Simulation summary

According to HSE06 ΔSCF on r²SCAN+rVV10 geometries, an O atom (in HO2; bonded to H and O, and to La of the surface; donating an H bond to O) of the adsorbed product of the step OH* + H2O2 → OOH* + H2O on hydroxylated hexagonal La2O3(0001), with 10.0 OH per nm² (coverage 0.83 per nm²) (remark: not checked against measurements; one of several forms of this termination; the surface is metastable, as it has a lower form; the product may have lower forms; a little less sure, as it converged slowly) has a ΔBE(O 1s) vs. O bonded to H and O in H2O2(g) of -4.44 eV. According to r²SCAN ΔSCF, an O atom (of a hydroxyl; neighbours Ga at 1.90 Å (which has 4 O), In at 2.22 Å (6 O), In at 2.47 Å (6 O); H at 1.038 Å; 1.04 Å from the defect) at interstitial H (charge -1; as a hydroxyl; nearest metals Ga at 2.3 Å, Ga at 2.4 Å, In at 2.8 Å, In at 2.8 Å and Zn at 2.9 Å) in amorphous In-Ga-Zn oxide (In:Ga:Zn = 1:1:2) (remark: a learned potential made the glass; it may ionize in a larger cell; metals trap two of the electrons, and in HSE06 such forms are almost never as stable as charge +1; includes a lasting rearrangement of the glass; without the cell's charged background, about 0.2 eV higher per unit of positive charge) has an O 1s XPS binding energy shift vs. the mean over O atoms in the defect-free film of 1.28 eV. According to PBEsol ΔSCF on r²SCAN+rVV10 geometries, an O atom (bonded to O, and to O of the surface) of intact adsorbed O3 on pristine (001) facet of m-HfO2 (adsorbed at a surface density of 0.95 × 10¹⁴ per cm²) (remark: not checked against measurements; the surface is metastable, as it has a lower form; at best metastable, as a reacted form is lower; a bond of the surface opens; less sure, as electrons probably drifted into a level that the hole pulls down) has an O 1s core-level shift (CLS) from O bonded to O in the free O3 molecule of -0.95 eV. At the HSE06 ΔSCF level, an O atom (bonded to 2 Si at 1.60 to 1.64 Å with an angle of 123°; 2.7 Å from the defect's centre; 2.3 Å into the amorphous SiO2 from the interface) at interstitial H (charge -1; 4.5 Å into the amorphous SiO2 from the interface) in a stack of bilayer of a-Al2O3 on top of a-SiO2 (remark: atoms' shifts narrowly missed their lab check; one small model of the interface; includes this model's interface dipole) shows an O 1s BE shift (reference: mean peak position inside the amorphous Al2O3, defect absent) of -0.88 eV.